Calculated properties

Calculations on the potassium gallium arsenide K2GaAs2 (space group P21/c) with r2SCAN+rVV10 shifted to the HSE06 gap yield a refractive index at 589 nm (nearly perpendicular to the ab plane) of 2.30, a refractive index at 589 nm (at 10° from a) of 3.08 and a refractive index at 589 nm (along b) of 3.54.
Calculations on the strontium yttrium silver telluride SrYAgTe3 (space group Cmcm) with r2SCAN+rVV10 shifted to the HSE06 gap yield a refractive index at 589 nm (along a) of 3.23, a refractive index at 589 nm (along b) of 3.28 and a refractive index at 589 nm (along c) of 3.22.